{"formula": "dissociation of adsorbed MoO2I2 into adsorbed MoOI2 and O on O-precovered Mo(110) (10.7 O atoms per nm²)", "case": "simulation cell of 1.12 nm² in the surface plane", "xc": "RPBE//rev-vdW-DF2", "remark": "the layer has a lower arrangement that the search missed; the barrier may be far too high, as the path may not begin at the reactant's lowest pose; the layer rearranges into a higher form than its reference, and a lower one may exist", "E_a,app (from the gas-phase reactant) [eV]": -0.46, "E_TS(covered) − E_TS(clean), both relative to the gas phase [eV]": 3.17}
{"formula": "elementary step HCOOH* → HCOO* + H* on O-covered Ru(10-15) with 8.9 preadsorbed O atoms per nm²", "case": "simulation cell of 1.35 nm² in the surface plane", "xc": "r2SCAN+rVV10//rev-vdW-DF2", "remark": "the same calculation in rev-vdW-DF2 missed its lab check on clean surfaces' barriers; the layer rearranges into a higher form than its reference, and a lower one may exist; the search may have missed a lower arrangement of the layer; any barrier to entering the layer is left out", "E_a,app (from the gas-phase reactant) [eV]": -0.18}
{"formula": "O2* → 2 O* on hfac-precovered Ir(111) (1.9 hfac nm⁻²)", "case": "1.61 nm² cell, hfac: hexafluoroacetylacetonate", "xc": "r2SCAN+rVV10//rev-vdW-DF2", "remark": "the same calculation in rev-vdW-DF2 missed its lab check on clean surfaces' barriers; any barrier to entering the layer is left out", "E_a,app (from the gas-phase reactant) [eV]": -1.28}